According to HSE06, K2AlF5 (potassium aluminum fluoride) (space group No. 123) has a theoretical minimum direct band gap of 8.70 eV. According to HSE06, Ca2IrO5 (calcium iridium oxide) (space group No. 62) has a theoretical minimum direct band gap of 1.92 eV. According to HSE06, C4N6 (space group No. 64) has a theoretical minimum direct band gap of 3.00 eV. At the r2SCAN level, ZrAuIn (space group F-43m) shows a theoretical minimum direct band gap of 0.74 eV. At the HSE06 level, BiN9 (space group No. 2) shows a theoretical minimum direct band gap of 3.24 eV. At the HSE06 level, YIn(BO3)2 (space group R-3) shows a theoretical minimum direct band gap of 6.29 eV, a theoretical Eg (with SOC) of 5.82 eV, a ρ_calc of 4.78 g/cc and a ΔE vs. competing phases of 17 meV/atom. At the HSE06 level, NaGeSbTe3 (space group No. 156) shows a theoretical minimum direct band gap of 1.38 eV. According to HSE06, Al3O3N (space group R-3m) has a theoretical minimum direct band gap of 5.86 eV. According to HSE06, AgZn2InTe4 (silver zinc indium telluride) (space group No. 82) has a theoretical minimum direct band gap of 1.34 eV. According to HSE06+D3, ZnCl2 (zinc chloride) (space group No. 122) has a theoretical minimum direct band gap of 5.57 eV, a ρ_calc of 3.12 g/cc and a ΔE vs. competing phases of -790 meV/atom. In experiments on it, the density is 2.91 g/cm³ (α). At the HSE06 level, HgCu2SiTe2Se2 (space group No. 42) shows a theoretical minimum direct band gap of 0.86 eV. According to HSE06, Ga4CdP4S (space group No. 160) has a theoretical minimum direct band gap of 2.41 eV. At the HSE06 level, V2Si2O7 (space group No. 2) shows a theoretical minimum direct band gap of 3.23 eV. At the HSE06 level, Mg2Zn3SeS4 (space group Cm) shows a theoretical minimum direct band gap of 3.35 eV and a theoretical Eg (with SOC) of 3.31 eV. According to PBE0, AlScCO (space group No. 166) has a theoretical minimum direct band gap of 3.14 eV, a ρ_calc of 3.59 g/cc and a ΔE vs. competing phases of 13 meV/atom. At the HSE06 level, AgZn2GaSe4 (space group I-42m) shows a theoretical minimum direct band gap of 1.77 eV, a theoretical Eg (with SOC) of 1.68 eV, a ρ_calc of 5.37 g/cc and a ΔE vs. competing phases of 8 meV/atom. At the r2SCAN level, Mg2GeO4 (space group C2/m) shows a theoretical minimum direct band gap of 3.72 eV. In the lab, Mg2GeO4 (spinel, Fd-3m) shows an optical gap of 5.1 eV (film, spectroscopic ellipsometry). At the r2SCAN+rVV10 level, Li2CsBS3 (space group No. 62) shows a theoretical minimum direct band gap of 3.54 eV. According to HSE06, GdScO3 (gadolinium scandium oxide) (space group No. 185) has a theoretical minimum direct band gap of 4.82 eV and a theoretical Eg (with SOC) of 4.79 eV. According to r2SCANh, MgLiBN2 (space group No. 119) has a theoretical minimum direct band gap of 4.57 eV, a ρ_calc of 1.86 g/cc and a ΔE vs. competing phases of -16 meV/atom. In experiments on MgLiBN2 (tetragonal), the density is 1.81 g/cm³ (X-ray density). At the HSE06 level, antifluorite Mg2Ge (space group Fm-3m) shows a theoretical minimum direct band gap of 1.72 eV, a theoretical Eg (with SOC) of 0.45 eV, a ρ_calc of 3.10 g/cc and a ΔE vs. competing phases of -74 meV/atom. Experimentally, it has a smallest direct gap of 1.6 eV (fluorite, Γ15 to Γ1 transition, from optical spectra), a band gap of 0.57 eV (CaF2 type, indirect, optical) and a density of 3.08 g/cm³ (antifluorite). At the HSE06 level, SnHgAg2TeSe3 (space group No. 1) shows a theoretical minimum direct band gap of 0.57 eV, a ρ_calc of 6.27 g/cc and a ΔE vs. competing phases of 2 meV/atom. At the HSE06 level, RbCu5S3 (rubidium copper sulfide) (space group No. 51) shows a theoretical minimum direct band gap of 1.17 eV. At the HSE06 level, MgGa2SnN4 (magnesium gallium tin nitride) (space group No. 31) shows a theoretical minimum direct band gap of 2.57 eV and a theoretical Eg (with SOC) of 2.57 eV.